First-principles data

compound & space group & case & experiment & method & theoretical band gap [eV] \\
\hline
Al$_2$W$_3$Mo$_2$Ta & C2, no. 5 & under biaxial strain of -1.5% in the (001) plane & - & PBEsol & 0.0 \\
C$_{10}$H$_{12}$N$_2$ & Cc, no. 9 & at a pressure of 1.5 GPa & - & HSE06+D3(BJ) & 3.7 \\
Mg$_2$BaP$_2$O$_8$ & P$\bar{3}$, no. 147 & under biaxial strain of -2% in the (0001) plane & - & HSE03 & 6.5 \\
CaCu2As2 & P4/nmm & - & - & r²SCAN & 0.0 \\
paramelaconite (Cu$_4$O$_3$) & - & under biaxial strain of -2.4% in the (110) plane & Cu4O3 (paramelaconite, I41/amd): optical gap 1.75 eV (298 K, approximate, sputtered film, direct allowed transition assumed, Tauc plot) & r²SCAN & 0.0 \\
GaHg$_2$AgTe$_4$ & I$\bar{4}$, no. 82 & - & - & HSE06 & 0.5 \\
ordered AlAs$_{0.8}$Sb$_{0.2}$ & Imm2, no. 44 & under biaxial strain of +2.4% in the (001) plane & - & PBEsol & 0.9 \\
W & Pm-3n & -1.5% uniaxial strain along [110] & unstrained W (β, Pm-3n): band gap 0 eV (a metal, no gap) & AM05 & 0.0 \\
Al$_4$CuMn$_3$ & Pmmm, no. 47 & - & - & PBEsol & 0.0 \\
SnHgTl$_2$S$_4$ & C2, no. 5 & lattice fixed to that of Cs$_2$HgSnS$_4$ & - & M08-HX & 4.6 \\
Ga$_4$BPAs$_4$ & Imm2, no. 44 & - & - & GW (G0W0 from r2SCAN) & 0.9 \\
IrBaO$_2$ & Cmcm, no. 63 & ε$_{biax}$ = +2% in the (010) plane, all other strains zero & - & r²SCAN & 0.0 \\
Ag$_2$RbCsBr$_6$ & I$\bar{4}$m2, no. 119 & - & - & TM & 0.0 \\
Ba3IrO6 & C2/m & +2.4% biaxial strain in the (010) plane, other dimensions held & - & HSE06 & 1.7 \\
Np$_2$KTe$_6$ & Immm, no. 71 & under biaxial strain of +1% in the (001) plane & - & HSE06 & 0.0 \\
C$_{16}$H$_4$Br$_4$N$_4$ & P$\bar{1}$, no. 2 & - & - & HSE06+D3 & 2.3 \\